Calculated properties

[r2SCAN+SOC] SrPdZnGa2 (I-4m2, no. 119): electronic DOS in a window of about ±0.2 eV centered on the Fermi energy = 0.451 states/eV per atom
[r2SCAN+rVV10] NbF4 (I4/mmm), +2% uniaxial strain along [100]: electronic DOS in a window of about ±0.2 eV centered on the Fermi energy = 0.386 states/eV per atom, energy relative to the unstrained structure = 4.509 meV/atom, σ_uniaxial (tensile > 0) = 5.576 GPa
[HSE06] Cu6BSn2 (Fm-3m, no. 225) (remark: doubtful): electronic DOS in a window of about ±0.2 eV centered on the Fermi energy = 0.281 states/eV per atom
[TM] MgRu2Al3 (P4/mmm, no. 123): electronic DOS in a window of about ±0.2 eV centered on the Fermi energy = 0.232 states/eV per atom
[HSE06] MgLaNi2P2 (P-3m1, no. 164), -1% (11-20) biaxial strain: electronic DOS in a window of about ±0.2 eV centered on the Fermi energy = 0.319 states/eV per atom, energy relative to the unstrained structure = 2.439 meV/atom, avg. in-plane stress (+ = tension) = -2.520 GPa
[HISS] WPdNi4 (F-43m, no. 216): electronic DOS in a window of about ±0.2 eV centered on the Fermi energy = 0.481 states/eV per atom
[r2SCAN] Hg2OS (Cm), on the lattice of Cd2OS: electronic DOS in a window of about ±0.2 eV centered on the Fermi energy = 0.045 states/eV per atom
[r2SCAN] NiPtAs2 (P-3m1, no. 164): electronic DOS in a window of about ±0.2 eV centered on the Fermi energy = 0.528 states/eV per atom, mean Fermi speed = 5.895 10⁵ m/s
[r2SCAN+rVV10] TiNbMoSi (P4mm): electronic DOS in a window of about ±0.2 eV centered on the Fermi energy = 0.748 states/eV per atom, mean Fermi speed = 3.300 10⁵ m/s
[SCAN] Ca2IrCdC (P4/mmm): electronic DOS in a window of about ±0.2 eV centered on the Fermi energy = 0.408 states/eV per atom
[PBEsol] Mg2NiAg3 (R-3m, no. 166), with the lattice vectors of Mg2NiCu3: electronic DOS in a window of about ±0.2 eV centered on the Fermi energy = 0.356 states/eV per atom
[HISS+SOC] Ti2TaWN4 (I4/mmm): electronic DOS in a window of about ±0.2 eV centered on the Fermi energy = 0.336 states/eV per atom